r2SCAN+rVV10 run on T-phase (P42/nmc) HfO2 (110) film with 8 layers of metal ions and vacuum on both sides, indexed on a 3.6 × 3.6 × 5.2 Å cell, with 2 × (O replaced by 2 F) on each face per 26 Å² cell (remark: not checked against measurements; it may have no barrier to the lower form; only metastable) finished: relative change in interlayer spacing from the bulk value for cation layers 1 and 2 (layer 1 at the face with the higher vacuum level) = 6.7 %, relative change in interlayer spacing from the bulk value for cation layers 2 and 3 (layer 1 at the face with the higher vacuum level) = -6.4 %, relative change in interlayer spacing from the bulk value for cation layers 3 and 4 (layer 1 at the face with the higher vacuum level) = 6.3 %, relative change in interlayer spacing from the bulk value for cation layers 4 and 5 (layer 1 at the face with the higher vacuum level) = -2.4 %, relative change in interlayer spacing from the bulk value for cation layers 5 and 6 (layer 1 at the face with the higher vacuum level) = 0.5 %, relative change in interlayer spacing from the bulk value for cation layers 6 and 7 (layer 1 at the face with the higher vacuum level) = -1.9 %
r2SCAN+rVV10 run on free-standing (111) slab of polar orthorhombic (Pca21) ZrO2 with 8 cation layers, polar axis c, with 4 × (O replaced by 2 F) on each face per 46 Å² cell (remark: not checked against measurements) finished: interlayer relaxation between cation layers 1 and 2 relative to the bulk (numbered from the positive polar surface) = 6.7 %, interlayer relaxation between cation layers 2 and 3 relative to the bulk (numbered from the positive polar surface) = 0.2 %, interlayer relaxation between cation layers 3 and 4 relative to the bulk (numbered from the positive polar surface) = 0.6 %, interlayer relaxation between cation layers 4 and 5 relative to the bulk (numbered from the positive polar surface) = 0.8 %, interlayer relaxation between cation layers 5 and 6 relative to the bulk (numbered from the positive polar surface) = 0.7 %, interlayer relaxation between cation layers 6 and 7 relative to the bulk (numbered from the positive polar surface) = 0.7 %
r2SCAN+rVV10 run on free-standing (001) slab of monoclinic (P21/c) Hf0.5Zr0.5O2 with 6 cation layers, Hf and Zr in alternate planes, with 2 HCl taken up on each face per 27 Å² cell (remark: not checked against measurements; sensitive to the arrangement of H) finished: relative change in interlayer spacing from the bulk value for cation layers 1 and 2 (layer 1 at the face with the higher vacuum level) = 1.4 %, relative change in interlayer spacing from the bulk value for cation layers 2 and 3 (layer 1 at the face with the higher vacuum level) = 1.0 %, relative change in interlayer spacing from the bulk value for cation layers 3 and 4 (layer 1 at the face with the higher vacuum level) = 0.9 %, relative change in interlayer spacing from the bulk value for cation layers 4 and 5 (layer 1 at the face with the higher vacuum level) = 1.0 %, relative change in interlayer spacing from the bulk value for cation layers 5 and 6 (layer 1 at the face with the higher vacuum level) = 1.3 %